Computed values

rev-vdW-DF2//r2SCAN+rVV10 gives the reaction OMe* → H2C=O* + H* (ligand's decomposition on a metal; following MeOH → OMe* + H) on clean Pt(111) (slab model with a 1.07 nm² lateral cell) (remark: not checked against measurements; its electronic state is in doubt) a reaction energy ΔE of -0.19 eV and a reaction energy for forming the product at the most favorable site found of -0.37 eV. r2SCAN+rVV10//rev-vdW-DF2 gives the CH₃NC(CH₂)NCH₃* → CH₃NC(CH₂)NCH₂* + H* step on a θ-CuAl₂(101) slab with mixed Al/Cu termination (remark: not checked against measurements) a ΔE of reaction with adsorbates at infinite separation of -0.18 eV. r2SCAN+rVV10//rev-vdW-DF2 gives the reaction Ru(acac)2* → Ru(acac)* + acac* on Al-terminated RuAl(100) precovered with 7.4 Al per nm² (1.61 nm² cell, acac: acetylacetonate) (remark: this method puts whole depositions too far uphill; the surface itself rearranges) a ΔE of reaction with adsorbates at infinite separation of -0.99 eV. RPBE//rev-vdW-DF2 gives the decomposition of Si₂H₆* to SiH₃SiH₂* + H* over silicon-terminated tetragonal WSi₂(112) with preadsorbed chlorine (8.0 atoms/nm²) (slab area 1.24 × 10⁻¹⁴ cm² per cell) (remark: not checked against measurements; the surface itself rearranges; the layer rearranges into a lower form than its reference; the layer rearranges into a higher form than its reference, and a lower one may exist; the layer has a lower arrangement that the search missed; may include a further rebuilding of the surface) a ΔE of reaction with adsorbates at infinite separation of 1.39 eV. rev-vdW-DF2 predicts that the elementary step HCOOH* ⟶ COOH* + H* on a Ru(0001) surface precovered with hexafluoroacetylacetonate at 1.3 nm⁻² (1.59 nm² cell, hfac: hexafluoroacetylacetonate) (remark: not checked against measurements; an adsorbed state may be short-lived) has a ΔE of reaction with adsorbates at infinite separation of -0.51 eV. RPBE//rev-vdW-DF2 predicts that the reaction Zr(CH₃)₂* → Zr(CH₃)* + CH₃* on Al-terminated D0₂₃-ZrAl₃(110) (remark: this method puts whole depositions too far uphill) has a ΔE of reaction with adsorbates at infinite separation of 0.20 eV. HSE06-D3(BJ)//r2SCAN+rVV10 gives the reaction Ge2H6(g) → Ge2H5* + H* (dissociative adsorption) at facing atoms of two dimer rows (bare Si and bare Si) on Si (001) 2x1 (clean surface) (simulation box cross-sectional area: 2.36 nm2) (remark: not checked against measurements; a state with two lone dangling bonds may have a lower, spin-polarized form) a relative energy of the product (non-interacting reactants taken as zero) of -2.67 eV. r2SCAN+rVV10//rev-vdW-DF2 predicts that the reaction Hf(CH3O)(MeCp)2(CH3)* → Hf(CH3O)(MeCp)2(CH2)* + H* on Hf/N-terminated HfN(100) (remark: this method puts whole depositions too far uphill) has a ΔE of reaction with adsorbates at infinite separation of -0.13 eV.